- Ba₄Mn₂O₇ [Cmce, #64]: r2SCAN+U net magnetic moment μ 0.0 μB per atom
- Sc(ClO₄)₂(OH)·H₂O [P2₁/c, #14]: r2SCAN+rVV10 per-atom electron population of the occupied O(2p) states 4.7, DOS-weighted average of E − E_VBM over occupied O 2p states -2.86 eV